Computed values

yttrium tantalum oxide (Y₃TaO₇) (P1̄, no. 2), F_O (site 4 of 7), on 1 of 28 sublattice sites
functional: AK13
total spin moment per cell: 0.999 μ_B
maximum local spin moment: 0.407 μ_B

sodium lithium antimonide (NaLi₂Sb) (Fm3̄m, no. 225), V_Sb⁰, calculated in a cell of 32 atoms
functional: r²SCAN
remark: doubtful
total spin moment per cell: 1 μ_B